Calculated properties

With Boltzmann equation in PET-MAD, on a structure that the potential relaxed and DFT didn't, we obtain for RbInMo₂O₈ (R3̄) (temperature: 300) a direction-averaged lattice thermal conductivity at 300 K from the phonon BTE with a machine-learning interatomic potential of 1.12 W/m-K, a phonon thermal conductivity in the direction of highest conductivity at 300 K from Boltzmann transport calculations with an ML potential of 1.38 W/m-K, a lowest principal lattice thermal conductivity (LTC) at 300 K from a phonon BTE calculation with a machine learning potential (MLP) of 0.61 W/m-K, a κ_L,max/κ_L,min at 300 K (MLIP, BTE) of 2.25, an orientation-averaged phonon thermal conductivity at 300 K excluding phonon-isotope scattering (BTE with MLIP force constants) of 1.13 W/m-K and a phonon ⟨Γ/ω⟩ at 300 K (MLIP, BTE) of 5.3 %.
With Boltzmann equation in PET-MAD, on a structure that the potential relaxed and DFT didn't, we obtain for Cu2O (Pn-3m) (temperature: 300) a direction-averaged lattice thermal conductivity at 300 K from the phonon BTE with a machine-learning interatomic potential of 4.26 W/m-K, a phonon thermal conductivity in the direction of highest conductivity at 300 K from Boltzmann transport calculations with an ML potential of 4.26 W/m-K, a lowest principal lattice thermal conductivity (LTC) at 300 K from a phonon BTE calculation with a machine learning potential (MLP) of 4.26 W/m-K, a κ_L,max/κ_L,min at 300 K (MLIP, BTE) of 1.00, an orientation-averaged phonon thermal conductivity at 300 K excluding phonon-isotope scattering (BTE with MLIP force constants) of 4.32 W/m-K and a phonon ⟨Γ/ω⟩ at 300 K (MLIP, BTE) of 4.2 %. Experimentally, it has a thermal conductivity of 0.0558 W/(cm K) (299.6 K, 99.96% pure, large single crystal).